Computed values

According to r²SCAN on r²SCAN+rVV10 geometries, a Ti atom (bonded to 4 O, and to N of the surface) of intact adsorbed Ti(OMe)4 on β-Si<sub>3</sub>N<sub>4</sub>(0001) surface with 6.0 NH<sub>2</sub> and 6.0 NH groups per nm² (0.67 nm⁻² coverage) has a Bader atomic charge q(Ti) in the electronic ground state of 2.26 e.